{"formula": "monoclinic InGa2AsP2", "sg": "C2, #5", "xc": "HSE06 hybrid DFT", "computed minimum vertical gap between the valence and conduction bands [eV]": 1.76}
{"formula": "Ti2TlC MAX phase", "xc": "r2SCAN meta-GGA", "bulk resistivity at room temperature [μΩ·cm]": 12.2}
{"formula": "cubic cesium calcium lutetium fluoride CsCaLuF6", "sg": "F-43m, #216", "xc": "r²SCAN+rVV10", "static k value": 6.2}
{"formula": "cubic intermetallic WAl12", "sg": "Im-3, #204", "xc": "r2SCAN meta-GGA", "V/N [Å³/atom]": 16.5}